{"compound": "reaction Rh(C2H4)2(acac)(g) + 43/2 O3(g) → Rh(s) + 7 CO2(g) + 2 CO(g) + 43/2 O2(g) + 15/2 H2O(g)", "system": "acac: acetylacetonate", "method": "r2SCAN+rVV10//rev-vdW-DF2", "remark": "this method missed its lab check, putting depositions too far uphill", "electronic reaction energy [eV]": -80.94, "reaction free energy with each gas at 1 bar (200 °C) [eV]": -91.52, "reaction free energy with each gas at 1 bar (300 °C) [eV]": -93.77, "reaction free energy with each gas at 1 bar (400 °C) [eV]": -95.96}